First-principles data

r²SCAN predicts that the (110) surface plane of aluminium arsenate [I-4, No. 82] (remark: may be polar) has a surface energy per unit area of 1.4 J/m². r²SCAN+rVV10 predicts that the (0001) surface plane of Bi2Ca3Te6 [R-3m, No. 166] has a surface energy per unit area of 0.1 J/m². r²SCAN predicts that the (01-1) surface plane of Pt16Pd4As5Se11 [P1, No. 1] has a surface energy per unit area of 1.0 J/m². r²SCAN predicts that the (10-17) surface plane of Mo4TaTiSc4C10 [R3m, No. 160] has a surface energy per unit area of 2.3 J/m². GGA-PBEsol gives the (001) surface of Mg6Pd3Sn [P4/mmm] a surface energy per unit area of 0.6 J/m². GGA-PBEsol gives the (210) surface plane of Mo2TiGe [Fm-3m, No. 225] a surface energy per unit area of 1.8 J/m². r²SCAN predicts that the (210) surface of B2 FeCo [Pm-3m] has a surface energy per unit area of 2.9 J/m². r²SCAN+rVV10 gives the (201) surface plane of BiNa3Se3 [P2_13, No. 198] a surface energy per unit area of 0.5 J/m². r²SCAN+rVV10 gives the (0001) surface plane of IrNaSe2 [P-3m1, No. 164] (remark: may be polar) a surface energy per unit area of 1.1 J/m². r²SCAN+rVV10 predicts that the (100) surface plane of Mo2RuSe4 [P-1, No. 2] has a surface energy per unit area of 0.4 J/m². r²SCAN predicts that the (201) surface of Ca7ZrTi8N16 [P4mm] has a surface energy per unit area of 1.1 J/m². r²SCAN gives the (0001) surface plane of Zn5O4S [P6_3/mmc, No. 194] a surface energy per unit area of 0.2 J/m².